Calculated properties

Experimentally, unstrained NaMnAs (PbFCl type, P4/nmm) has an ordered moment of 4.01 μB (for Mn, extrapolated to 0 K). Within LDA, NaMnAs in P4/nmm ((110) in-plane biaxial strain of +2.4%, no out-of-plane cell relaxation) is found to have a maximum local spin moment of 3.753 μ_B, a ΔE vs. the undeformed cell of 6.700 meV per atom and a ⟨σ_∥⟩ (tension positive) of 2.300 GPa.
Fe6MoO12 in P1 was studied in r2SCAN, where its maximum local spin moment equals 4.070 μ_B.